[PET-MAD-S 1.6 (machine-learned potential)] Sc₈AgAu₃Hg₂Al₂ (Cm, No. 8): V/N = 20.1 Å3/atom